formula; case; theory; remark; thermochemical onset at 0 K [eV]
gas-phase dissociative electron attachment e⁻ + TiCp2Me → TiCp2 + CH3⁻; -; ωB97M-V//ωB97X-D3(BJ); not checked against measurements; 2.03
gas-phase dissociative ionization e⁻ + SiH3(tBu) → SiH2(tBu)⁺ + H + 2 e⁻; -; r2SCAN-D4//ωB97X-D3(BJ); not checked against measurements; 10.69
gas-phase ion-pair dissociation e⁻ + TaCl4(OAc) → TaCl3(OAc)⁺ + Cl⁻ + e⁻; -; PBE0-D3(BJ)//ωB97X-D3(BJ); not checked against measurements; 7.01
gas-phase dissociative electron attachment e⁻ + La(iPrCp)2 → La(iPrCp) + iPrCp⁻; -; PBE0-D3(BJ)//ωB97X-D3(BJ); "not checked against measurements; a ground state's spin is unsure"; 2.52
the gas-phase dissociative ionization e⁻ + SeO2 → SeO⁺ + O + 2 e⁻; -; B2GP-PLYP-D3(BJ)//ωB97X-D3(BJ); not checked against measurements; 13.96
WBr2 + O⁺ + 2e⁻ channel in the electron ionization of gas-phase WOBr2; -; r2SCAN-D4//ωB97X-D3(BJ); "not checked against measurements; a ground state's spin is unsure"; 21.51
the gas-phase dissociative ionization e⁻ + NiCl2(OH2) → NiCl(OH2) + Cl⁺ + 2 e⁻; -; B2GP-PLYP-D3(BJ)//ωB97X-D3(BJ); "not checked against measurements; the double hybrid and the other functionals disagree"; 15.73
the gas-phase dissociative ionization e⁻ + Ti(OEt)4 → Ti(OEt)3⁺ + OEt + 2 e⁻; -; B2GP-PLYP-D3(BJ)//ωB97X-D3(BJ); "not checked against measurements; a structure keeps a stray imaginary mode"; 10.43
the gas-phase dissociative ionization e⁻ + BiOCl → BiCl⁺ + O + 2 e⁻; -; PBE0-D3(BJ)//ωB97X-D3(BJ); not checked against measurements; 11.46
gas-phase ion-pair formation e⁻ + dmbd → CH3CCH2⁺ + CH3CCH2⁻ + e⁻; parent molecule: 2,3-dimethyl-1,3-butadiene; ωB97M-V//ωB97X-D3(BJ); not checked against measurements; 11.31
gas-phase dissociative ionization e⁻ + ZnEt(NCO) → ZnEt + NCO⁺ + 2 e⁻; -; CCSD(T)//ωB97X-D3(BJ); not checked against measurements; 16.39
the gas-phase dissociative ionization e⁻ + InCl2(OCH2CF3) → InCl2⁺ + OCH2CF3 + 2 e⁻; -; PBE0-D3(BJ)//ωB97X-D3(BJ); not checked against measurements; 11.03
gas-phase dissociative ionization e⁻ + SiH(NMe2)3 → SiH(NMe2)2⁺ + NMe2 + 2 e⁻; -; B2GP-PLYP-D3(BJ)//ωB97X-D3(BJ); not checked against measurements; 9.44
the gas-phase dissociative ionization e⁻ + MgBr → Mg⁺ + Br + 2 e⁻; -; r2SCAN-D4//ωB97X-D3(BJ); not checked against measurements; 10.34
reaction RuOBr(g) + e⁻ → RuO⁻(g) + Br(g); -; ωB97M-V//ωB97X-D3(BJ); "not checked against measurements; a ground state's spin is unsure"; 1.74
gas-phase dissociative ionization e⁻ + AlMe2Ph → AlMe2⁺ + Ph + 2 e⁻; -; CCSD(T)//ωB97X-D3(BJ); not checked against measurements; 10.25
the gas-phase dissociative ionization e⁻ + LaHCl2 → LaCl2⁺ + H + 2 e⁻; -; ωB97M-V//ωB97X-D3(BJ); not checked against measurements; 8.86
gas-phase ion-pair dissociation e⁻ + SOF2 → SF2⁺ + O⁻ + e⁻; -; CCSD(T)//ωB97X-D3(BJ); not checked against measurements; 14.13
gas-phase ion-pair formation e⁻ + HCl → Cl⁻ + H⁺ + e⁻; -; CCSD(T)//ωB97X-D3(BJ); not checked against measurements; 14.44
gas-phase dissociative ionization e⁻ + Mo(CO)4(SMe2) → Mo(CO)3(SMe2)⁺ + CO + 2 e⁻; -; ωB97M-V//ωB97X-D3(BJ); "not checked against measurements; far from the other functionals"; 8.41
gas-phase ion-pair formation e⁻ + MoO2EtCl → Mo(O)EtCl⁺ + O⁻ + e⁻; -; CCSD(T)//ωB97X-D3(BJ); "not checked against measurements; some of this molecule's thresholds have a large triples correction"; 12.67
the gas-phase dissociative electron attachment e⁻ + LuI → Lu + I⁻; -; PBE0-D3(BJ)//ωB97X-D3(BJ); "not checked against measurements; an atom's spin-orbit lowering may be too small"; 0.98
the gas-phase dissociative ionization e⁻ + InMe2(CH2Ph) → InMe2 + CH2Ph⁺ + 2 e⁻; -; B2GP-PLYP-D3(BJ)//ωB97X-D3(BJ); not checked against measurements; 9.40
the gas-phase dissociative ionization e⁻ + TiS → Ti⁺ + S + 2 e⁻; -; r2SCAN-D4//ωB97X-D3(BJ); not checked against measurements; 11.65
the gas-phase ion-pair formation e⁻ + AlMe(NMe2) → Al(NMe2)⁺ + CH3⁻ + e⁻; -; PBE0-D3(BJ)//ωB97X-D3(BJ); not checked against measurements; 9.52
the gas-phase dissociative electron attachment e⁻ + AuMe(C2H4) → AuMe⁻ + C2H4; -; ωB97M-V//ωB97X-D3(BJ); not checked against measurements; 0.67
gas-phase dissociative ionization e⁻ + InH3(py) → InH2(py) + H⁺ + 2 e⁻; py: pyridine; CCSD(T)//ωB97X-D3(BJ); not checked against measurements; 16.75
the gas-phase dissociative electron attachment e⁻ + SiH2(OiPr) → SiH(OiPr)⁻ + H; -; r2SCAN-D4//ωB97X-D3(BJ); not checked against measurements; 1.94
gas-phase ion-pair formation e⁻ + SnH3(OMe) → SnH3⁻ + OCH3⁺ (rearranged) + e⁻; -; ωB97M-V//ωB97X-D3(BJ); not checked against measurements; 8.53
CH2ICH2 + H⁺ + 2e⁻ channel in the electron ionization of gas-phase C2H5I; parent molecule: iodoethane; B2GP-PLYP-D3(BJ)//ωB97X-D3(BJ); this method's mean absolute error is over its lab check's limit; 17.57
the gas-phase dissociative electron attachment e⁻ + AuMe(PF3) → Au(PF3)⁻ + CH3; -; r2SCAN-D4//ωB97X-D3(BJ); not checked against measurements; 1.06
reaction SiH2BrI(g) + e⁻ → SiH2Br⁻(g) + I(g); -; PBE0-D3(BJ)//ωB97X-D3(BJ); not checked against measurements; 1.20